DFT results

orthorhombic Cu₂Si (Immm)
functional: DFT-r2SCAN
electronic DOS in a window of about ±0.2 eV centered on the Fermi energy: 0.255 states/eV per atom
average electron speed at the Fermi level: 8.770 10⁵ m/s
polarization-averaged intraband plasma energy: 7.440 eV
directionally averaged resistivity–mean free path product: 8.914 10⁻¹⁶ Ω m²
energy per atom referenced to the P-62m structure: 2.58 meV atom⁻¹

monoclinic Ba₃SrAg₄Se₆ (Cm), -1% biaxial strain in the (100) plane
functional: PET-OMat-S (machine-learned potential)
average volume per atom: 28.2 Å³ per atom

orthorhombic TaMoIr₂ (Cmmm)
functional: PET-OMAD-S (machine-learned potential)
bulk modulus K: 304 GPa

orthorhombic In₄SbAs₅ (Imm2)
functional: SevenNet-l3i5 (machine-learned potential)
remark: without LO-TO splitting
highest Γ-point phonon frequency: 198 cm⁻¹

rhombohedral Y₂AsTe (R-3m)
functional: PET-MAD-S 1.6 (machine-learned potential)
bulk modulus K: 60 GPa

rhombohedral Ga₃Al₂Sb₅ (R3m)
functional: DFT-r2SCAN
lattice parameter along the a axis: 4.352 Å
c: 53.22 Å
ρ_calc: 4.975 g/cm^3
mean NN distance: 2.660 Å

tetragonal Ti₃Mo₃C₄N₂ (P4mm)
functional: DFT-PBEsol
remark: without LO-TO splitting
highest Γ-point phonon frequency: 690 cm⁻¹

tetragonal SrMgMnPt₂ (I-4m2)
functional: BLYP
remark: not the ground state
electronic DOS in a window of about ±0.2 eV centered on the Fermi energy: 0.424 states/eV per atom
electron spin polarization in an energy window around E_F: -28.81 %
maximum site-projected spin moment: 3.830 μB

orthorhombic GaAlS₂ (Pnma)
functional: DFT-HSE06
calculated band gap: 1.92 eV

rhombohedral MgMn₂Zn₄O₇ (R3m), on the lattice of MgCd2Zn4O7
functional: DFT-r2SCAN
electronic DOS in a window of about ±0.4 eV centered on the Fermi energy: 0.068 states/eV per atom
electron spin polarization in an energy window around E_F: 90.05 %
maximum site-projected spin moment: 4.220 μB

trigonal Ga₅Al₃N₆As₂ (P3m1)
functional: r²SCAN-L
electronic DOS in a window of about ±0.4 eV centered on the Fermi energy: 0.115 states/eV per atom

ZnHgTi2O6 (R3)
functional: DFT-PBEsol
lowest zone-center optical phonon frequency (negative if imaginary): 83.87 cm⁻¹
one-third of the trace of the high-frequency dielectric tensor: 6.540
zero-frequency electronic refractive index (directional average): 2.557
optical anisotropy Δn (n_e − n_o): -0.191

orthorhombic InB₃Sb₂As₂ (Amm2)
functional: DFT-PBEsol
lowest zone-center optical phonon frequency (negative if imaginary): 30.33 cm⁻¹

orthorhombic Sr₄Au₄As₃P (Imm2), -0.5% biaxial strain in the (001) plane
functional: MACE-MPA-0 (machine-learned potential)
remark: without LO-TO splitting
highest Γ-point phonon frequency: 268 cm⁻¹

half-Heusler lithium zinc arsenide, -1% uniaxial strain along [110]
functional: DFT (LDA)
calculated band gap: 0.52 eV
observed: unstrained LiZnAs (F-43m): band gap 1.51 eV

tetragonal dizirconium silicide (Zr₂Si) (I4/mcm), +0.8% biaxial strain in the (001) plane
functional: DFT-r2SCAN
remark: without LO-TO splitting
highest Γ-point phonon frequency: 331 cm⁻¹

hexagonal Nb₄Se₃S (P-6m2)
functional: DFT-PBEsol
average volume per atom: 16.9 Å³ per atom

hexagonal BaNi₃Ag₂ (P6/mmm)
functional: DFT-PBEsol
average volume per atom: 17.2 Å³ per atom

monoclinic Sr₂Ca₄P₃At₃ (C2/m)
functional: PET-MAD-S 1.6+D3(BJ) (machine-learned potential)
average volume per atom: 32.3 Å³ per atom

triclinic NbTiS₄ (P-1)
functional: rVV10
average volume per atom: 19.7 Å³ per atom

monoclinic Cd₂Zn₂TeS₃ (Cm)
functional: DFT-PBEsol
Debye characteristic temperature from elastic data: 243.7 K

AlPS4 (I-4), +0.5% biaxial strain in the (001) plane
functional: DFT-r2SCAN
strain energy E_s: 0.041 meV atom⁻¹
⟨σ_∥⟩ (tension positive): 0.117 GPa

CaF2 (Fm-3m), started as fluorite
functional: DFT-PBEsol
polycrystalline Poisson's ratio ν (Hill average): 0.291
longitudinal wave speed c_L in a polycrystal: 6.625 km s⁻¹
polycrystalline shear wave velocity: 3.599 km s⁻¹
Debye characteristic temperature from elastic data: 505.0 K
observed: Poisson's ratio 0.29 (cubic, polycrystal, 293 K), longitudinal speed of sound 6800 m/s, or 6.8 km/s, transverse speed of sound 3.68 km/s (273.1 K, Hill average of single-crystal constants), Debye temperature 470 K (fluorite)

tetragonal WCuAl₄ (P4/mmm)
functional: DFT (LDA)
electronic DOS in a window of about ±0.2 eV centered on the Fermi energy: 0.386 states/eV per atom

tetragonal YSc₂GaN (P4/mmm)
functional: AM05
electronic DOS in a window of about ±0.2 eV centered on the Fermi energy: 0.429 states/eV per atom

Bi3AsSe6 (R3m), -1% biaxial strain in the (0001) plane
functional: r²SCAN+D3(BJ)
remark: without LO-TO splitting
highest Γ-point phonon frequency: 214 cm⁻¹

GeBi4Te7 (P-3m1)
functional: r²SCAN+rVV10
average volume per atom: 33.5 Å³ per atom

tetragonal AuMgCu₂ (P4/mmm)
functional: vdW-DF-cx
average volume per atom: 14.3 Å³ per atom

tetragonal TaNb₂Ga (P4/mmm)
functional: PET-OMAD-S (machine-learned potential)
lowest zone-center optical phonon frequency (negative if imaginary): 146.4 cm⁻¹

trigonal RbNiBiF₆ (P3)
functional: DFT-r2SCAN
lowest zone-center optical phonon frequency (negative if imaginary): 80.85 cm⁻¹

tetragonal Sc₆CuAuIn₄ (I4/mmm), +1.5% biaxial strain in the (001) plane
functional: r²SCAN+D3(BJ)-ATM
electronic DOS in a window of about ±0.4 eV centered on the Fermi energy: 0.696 states/eV per atom
strain energy E_s: 1.504 meV atom⁻¹
⟨σ_∥⟩ (tension positive): 0.910 GPa

tetragonal Mn₄Al₄SiGe₃ (I4mm)
functional: DFT-r2SCAN
net magnetization: 0.77 μB/atom